CrP3O9 (space group P21/c) | r2SCAN+U | rms displacement at 298 K (O, a): 0.109 Å | rms displacement at 298 K (O, b): 0.108 Å | rms displacement at 298 K (O, c): 0.106 Å
CoMgSr3O6 (space group C2/c, monoclinic) | r2SCAN+U | rms displacement at 298 K (Co, a): 0.055 Å | rms displacement at 298 K (Co, b): 0.057 Å | rms displacement at 298 K (Co, c): 0.055 Å | rms displacement at 298 K (O, a): 0.077 Å | rms displacement at 298 K (O, b): 0.079 Å | rms displacement at 298 K (O, c): 0.079 Å
M-type LuTaO4 (space group C2/c) | DFT (r2SCAN) | rms displacement at 298 K (Lu, a): 0.063 Å | rms displacement at 298 K (Lu, b): 0.062 Å | rms displacement at 298 K (Lu, c): 0.064 Å | rms displacement at 298 K (Ta, a): 0.057 Å | rms displacement at 298 K (Ta, b): 0.060 Å | rms displacement at 298 K (Ta, c): 0.052 Å
AlF3 (aluminum fluoride) (space group Cmcm, orthorhombic) | DFT (r2SCAN) | rms displacement at 298 K (Al, a): 0.064 Å | rms displacement at 298 K (Al, b): 0.064 Å | rms displacement at 298 K (Al, c): 0.062 Å | rms displacement at 298 K (F, a): 0.089 Å | rms displacement at 298 K (F, b): 0.089 Å | rms displacement at 298 K (F, c): 0.091 Å
Cr3RbO8 (space group C2/m, monoclinic) | r2SCAN+U | rms displacement at 298 K (Rb, a): 0.178 Å | rms displacement at 298 K (Rb, b): 0.151 Å | rms displacement at 298 K (Rb, c): 0.118 Å | rms displacement at 298 K (Cr, a): 0.093 Å | rms displacement at 298 K (Cr, b): 0.079 Å | rms displacement at 298 K (Cr, c): 0.100 Å
γ0-lithium magnesium orthosilicate | DFT (r2SCAN) | rms displacement at 298 K (Si, a): 0.066 Å | rms displacement at 298 K (Si, b): 0.065 Å | rms displacement at 298 K (Si, c): 0.069 Å | rms displacement at 298 K (O, a): 0.087 Å | rms displacement at 298 K (O, b): 0.081 Å | rms displacement at 298 K (O, c): 0.086 Å
Sr3Cr(BO3)3 (space group R-3) | r2SCAN+U | rms displacement at 298 K (Sr, c): 0.078 Å | rms displacement at 298 K (Sr, perpendicular to c): 0.079 Å | rms displacement at 298 K (Cr, c): 0.059 Å | rms displacement at 298 K (Cr, perpendicular to c): 0.064 Å | rms displacement at 298 K (B, c): 0.070 Å | rms displacement at 298 K (B, perpendicular to c): 0.074 Å
IrYSi (space group Pnma, orthorhombic) | DFT (r2SCAN) | rms displacement at 298 K (Y, a): 0.070 Å | rms displacement at 298 K (Y, b): 0.072 Å | rms displacement at 298 K (Y, c): 0.069 Å | rms displacement at 298 K (Ir, a): 0.065 Å | rms displacement at 298 K (Ir, b): 0.064 Å | rms displacement at 298 K (Ir, c): 0.069 Å
AgSr2F6 (space group Cmce, orthorhombic) | DFT (r2SCAN) | rms displacement at 298 K (F, a): 0.122 Å | rms displacement at 298 K (F, b): 0.119 Å | rms displacement at 298 K (F, c): 0.119 Å
K3Rh(C2O4)2Cl2·4H2O (space group C2/m, monoclinic) | DFT (r2SCAN) | rms displacement at 298 K (O, a): 0.176 Å | rms displacement at 298 K (O, b): 0.155 Å | rms displacement at 298 K (O, c): 0.177 Å | rms displacement at 298 K (Cl, a): 0.139 Å | rms displacement at 298 K (Cl, b): 0.147 Å | rms displacement at 298 K (Cl, c): 0.137 Å
La4CaSi3O13 (space group P6_3, hexagonal) | DFT (r2SCAN) | rms displacement at 298 K (O, c): 0.096 Å | rms displacement at 298 K (O, perpendicular to c): 0.097 Å
Ga2FeSe4 (space group P-42m, tetragonal) | DFT (r2SCAN) | rms displacement at 298 K (Fe, c): 0.097 Å | rms displacement at 298 K (Fe, perpendicular to c): 0.112 Å | rms displacement at 298 K (Ga, c): 0.108 Å | rms displacement at 298 K (Ga, perpendicular to c): 0.100 Å | rms displacement at 298 K (Se, c): 0.101 Å | rms displacement at 298 K (Se, perpendicular to c): 0.104 Å
ZnBa2Sb2 (space group Cmc2_1, orthorhombic) | r2SCAN+rVV10 | rms displacement at 298 K (Sb, a): 0.097 Å | rms displacement at 298 K (Sb, b): 0.108 Å | rms displacement at 298 K (Sb, c): 0.120 Å
tetragonal thallium monoselenide | r2SCAN+rVV10 | rms displacement at 298 K (Tl, c): 0.162 Å | rms displacement at 298 K (Tl, perpendicular to c): 0.207 Å | rms displacement at 298 K (Se, c): 0.138 Å | rms displacement at 298 K (Se, perpendicular to c): 0.164 Å
Ca3GaP3 (space group Cmce) | DFT (r2SCAN) | rms displacement at 298 K (Ca, a): 0.106 Å | rms displacement at 298 K (Ca, b): 0.109 Å | rms displacement at 298 K (Ca, c): 0.099 Å | rms displacement at 298 K (Ga, a): 0.090 Å | rms displacement at 298 K (Ga, b): 0.089 Å | rms displacement at 298 K (Ga, c): 0.093 Å
BaSeO3 (barium selenite) (space group P2_1/m, monoclinic) | DFT (r2SCAN) | rms displacement at 298 K (O, a): 0.115 Å | rms displacement at 298 K (O, b): 0.123 Å | rms displacement at 298 K (O, c): 0.134 Å
NiCu2SiS4 (space group Fmm2, orthorhombic) | DFT (r2SCAN) | rms displacement at 298 K (Si, a): 0.082 Å | rms displacement at 298 K (Si, b): 0.081 Å | rms displacement at 298 K (Si, c): 0.085 Å | rms displacement at 298 K (S, a): 0.089 Å | rms displacement at 298 K (S, b): 0.086 Å | rms displacement at 298 K (S, c): 0.090 Å
Tutton salt Tl2Ni(SO4)2·6H2O | r2SCAN+U | rms displacement at 298 K (Tl, a): 0.178 Å | rms displacement at 298 K (Tl, b): 0.175 Å | rms displacement at 298 K (Tl, c): 0.181 Å | rms displacement at 298 K (Ni, a): 0.128 Å | rms displacement at 298 K (Ni, b): 0.127 Å | rms displacement at 298 K (Ni, c): 0.122 Å
Ag2GeTe3 (space group Cmc2_1, orthorhombic) | r2SCAN+rVV10 | rms displacement at 298 K (Te, a): 0.150 Å | rms displacement at 298 K (Te, b): 0.151 Å | rms displacement at 298 K (Te, c): 0.152 Å
RbBrO4 (rubidium perbromate) (space group Pnma, orthorhombic) | DFT (r2SCAN) | rms displacement at 298 K (O, a): 0.220 Å | rms displacement at 298 K (O, b): 0.227 Å | rms displacement at 298 K (O, c): 0.212 Å
Ca4SrS5 (space group C2/m, monoclinic) | DFT (r2SCAN) | rms displacement at 298 K (Sr, a): 0.086 Å | rms displacement at 298 K (Sr, b): 0.084 Å | rms displacement at 298 K (Sr, c): 0.085 Å | rms displacement at 298 K (Ca, a): 0.090 Å | rms displacement at 298 K (Ca, b): 0.090 Å | rms displacement at 298 K (Ca, c): 0.090 Å
MgGeB2O6 (space group R-3, rhombohedral) | DFT (r2SCAN) | rms displacement at 298 K (O, c): 0.074 Å | rms displacement at 298 K (O, perpendicular to c): 0.060 Å
Cs2ZrSe3 (space group Cmcm) | r2SCAN+rVV10 | rms displacement at 298 K (Se, a): 0.218 Å | rms displacement at 298 K (Se, b): 0.174 Å | rms displacement at 298 K (Se, c): 0.150 Å
BiGaAlSe4 (space group P4/nnc) | r2SCAN+rVV10 | rms displacement at 298 K (Se, c): 0.104 Å | rms displacement at 298 K (Se, perpendicular to c): 0.113 Å
Ir2SrP2 (space group P3_221, trigonal) | DFT (r2SCAN) | rms displacement at 298 K (Sr, c): 0.079 Å | rms displacement at 298 K (Sr, perpendicular to c): 0.085 Å | rms displacement at 298 K (Ir, c): 0.059 Å | rms displacement at 298 K (Ir, perpendicular to c): 0.066 Å | rms displacement at 298 K (P, c): 0.066 Å | rms displacement at 298 K (P, perpendicular to c): 0.069 Å
Mn2CaPN (space group Cmcm, orthorhombic) | DFT (r2SCAN) | rms displacement at 298 K (P, a): 0.071 Å | rms displacement at 298 K (P, b): 0.079 Å | rms displacement at 298 K (P, c): 0.072 Å | rms displacement at 298 K (N, a): 0.087 Å | rms displacement at 298 K (N, b): 0.071 Å | rms displacement at 298 K (N, c): 0.080 Å
Ni4Ti2HfSb4 (space group I-42m, tetragonal) | DFT (r2SCAN) | rms displacement at 298 K (Hf, c): 0.064 Å | rms displacement at 298 K (Hf, perpendicular to c): 0.060 Å | rms displacement at 298 K (Ti, c): 0.067 Å | rms displacement at 298 K (Ti, perpendicular to c): 0.068 Å | rms displacement at 298 K (Ni, c): 0.070 Å | rms displacement at 298 K (Ni, perpendicular to c): 0.070 Å
Sc2CuAgO4 (space group P-6m2, hexagonal) | DFT (r2SCAN) | rms displacement at 298 K (Ag, c): 0.070 Å | rms displacement at 298 K (Ag, perpendicular to c): 0.126 Å | rms displacement at 298 K (Cu, c): 0.067 Å | rms displacement at 298 K (Cu, perpendicular to c): 0.139 Å | rms displacement at 298 K (Sc, c): 0.091 Å | rms displacement at 298 K (Sc, perpendicular to c): 0.065 Å
HfZrN2 (space group P63/mmc) | DFT (r2SCAN) | rms displacement at 298 K (Hf, c): 0.056 Å | rms displacement at 298 K (Hf, perpendicular to c): 0.048 Å | rms displacement at 298 K (Zr, c): 0.045 Å | rms displacement at 298 K (Zr, perpendicular to c): 0.047 Å | rms displacement at 298 K (N, c): 0.057 Å | rms displacement at 298 K (N, perpendicular to c): 0.058 Å
ZnBa2Ge2OS6 (space group P-42_1m, tetragonal) | DFT (r2SCAN) | rms displacement at 298 K (Ba, c): 0.115 Å | rms displacement at 298 K (Ba, perpendicular to c): 0.109 Å | rms displacement at 298 K (Zn, c): 0.111 Å | rms displacement at 298 K (Zn, perpendicular to c): 0.108 Å | rms displacement at 298 K (Ge, c): 0.092 Å | rms displacement at 298 K (Ge, perpendicular to c): 0.093 Å
MgCoGe2O6 (space group P-1) | r2SCAN+U | rms displacement at 298 K (Mg, a): 0.071 Å | rms displacement at 298 K (Mg, b): 0.080 Å | rms displacement at 298 K (Mg, c): 0.080 Å | rms displacement at 298 K (Co, a): 0.067 Å | rms displacement at 298 K (Co, b): 0.071 Å | rms displacement at 298 K (Co, c): 0.071 Å
SrFe2(SO3)4 (space group P2/m) | r2SCAN+U | rms displacement at 298 K (S, a): 0.088 Å | rms displacement at 298 K (S, b): 0.083 Å | rms displacement at 298 K (S, c): 0.096 Å | rms displacement at 298 K (O, a): 0.113 Å | rms displacement at 298 K (O, b): 0.102 Å | rms displacement at 298 K (O, c): 0.120 Å